Simulation summary

The point defect Mo(Nb) in VTa2NbC4 [R-3m] (1 in 4) was studied in HSE06, where its electronic density of states near the Fermi level (within about 0.4 eV) equals 0.292 states/eV per atom.

The (10-10) facet of PdAuIn2 [P-3m1] (10.9 Å film) was studied in PBEsol, where its vacuum work function equals 4.0 eV.

Co substituting for Fe (next to 8 Ni and 4 Pt) in Fe3Pt2Ni7 [P-4m2] (16.7% Co) was studied in r²SCAN (remark: doubtful: the differences between the cells may be largely numerical noise or rounding), where its average distance from the dopant site to its 12 nearest neighbors equals 2.576 Å.

The point defect C(P) (site 3 of 5) in Mo8P5 [Pm] (1 in 10) was studied in r²SCAN, where its lattice constant a equals 6.436 Å, its b equals 3.221 Å, its lattice constant c equals 9.323 Å, its average distance from the dopant site to its 7 nearest neighbors equals 2.315 Å and its change in average atomic volume equals -1.998 %.